C15 LaNi2, element: Ni by r2SCAN, with a core hole -> mean EB(Ni 2p3/2) with the core hole included 852.40 eV, range of Ni 2p3/2 core-level binding energies across sites 0.00 eV
La2Ni4GeP3 (P4mm) by r2SCAN, with a core hole -> mean EB(Ni 2p3/2) with the core hole included 852.58 eV, range of Ni 2p3/2 core-level binding energies across sites 0.04 eV
LaNi2Bi2 (P4/nmm), element: Ni by r2SCAN, with a core hole -> mean EB(Ni 2p3/2) with the core hole included 852.11 eV, range of Ni 2p3/2 core-level binding energies across sites 0.28 eV
NiRhIr (Imm2), element: Ni by r2SCAN, with a core hole -> mean EB(Ni 2p3/2) with the core hole included 852.19 eV, range of Ni 2p3/2 core-level binding energies across sites 0.00 eV